[r2SCAN meta-GGA] α-Sn4Ir(10-11) surface, terminated by Sn (out of 4 Sn) over Sn: workfunction = 4.07 eV